Simulation summary

Sc2Bi (space group P4/nmm) was studied in r²SCAN+rVV10, where its density equals 6.82 g/cm³, its energy above competing phases equals -28 meV/atom, its cohesive energy equals 4.34 eV/atom and its states at Fermi level equals 0.63 per eV per atom.
Within r2SCAN meta-GGA, Th4Cr2Ni2Si6CSe2 (space group I4/mmm) is found to have a density of 8.02 g/cm³, an energy above competing phases of 35 meV/atom, a cohesive energy of 5.65 eV/atom and a states at Fermi level of 0.20 per eV per atom.
Within r2SCAN meta-GGA, V3CrB2 (space group Amm2) is found to have a density of 6.14 g/cm³, an energy above competing phases of 86 meV/atom, a cohesive energy of 5.56 eV/atom and a states at Fermi level of 0.36 per eV per atom.
Within r2SCAN meta-GGA, V2WCo (space group P4/mmm, No. 123) is found to have a density of 10.73 g/cm³, an energy above competing phases of 78 meV/atom, a cohesive energy of 5.57 eV/atom and a states at Fermi level of 0.88 per eV per atom.
TiIr3Al2 (space group P4/mmm, No. 123) was studied in r2SCAN meta-GGA, where its density equals 13.48 g/cm³, its energy above competing phases equals 32 meV/atom, its cohesive energy equals 6.57 eV/atom and its states at Fermi level equals 0.31 per eV per atom.
Within r2SCAN meta-GGA, Er2Ta3Ir15 (space group P4/mmm, No. 123) is found to have a density of 20.41 g/cm³, an energy above competing phases of 36 meV/atom and a states at Fermi level of 0.53 per eV per atom.
BeGeN2 (space group P41212, No. 92) was studied in r2SCAN meta-GGA, where its density equals 4.72 g/cm³, its energy above competing phases equals 49 meV/atom and its cohesive energy equals 5.01 eV/atom.
Within rev-vdW-DF2, Mo3N2 (space group R-3m, No. 166) is found to have a density of 9.36 g/cm³, an energy above competing phases of 8 meV/atom and a states at Fermi level of 0.55 per eV per atom.
Ir5BeZn2GaAl (space group P4mm, No. 99) was studied in r2SCAN meta-GGA, where its density equals 15.26 g/cm³, its energy above competing phases equals 26 meV/atom, its cohesive energy equals 5.40 eV/atom and its states at Fermi level equals 0.29 per eV per atom.
Within r2SCAN meta-GGA, Hf2ZrAlC2 (space group P63/mmc) is found to have a density of 8.91 g/cm³, an energy above competing phases of 35 meV/atom, a cohesive energy of 7.08 eV/atom and a states at Fermi level of 0.23 per eV per atom.
Y3CoNi2Al3 (space group P-62m, No. 189) was studied in DFT (PBEsol), where its density equals 5.52 g/cm³, its energy above competing phases equals 11 meV/atom and its states at Fermi level equals 0.83 per eV per atom.
SrGaGeN3 (space group P21, No. 4) was studied in r2SCAN meta-GGA, where its density equals 5.51 g/cm³, its energy above competing phases equals 17 meV/atom and its cohesive energy equals 4.48 eV/atom.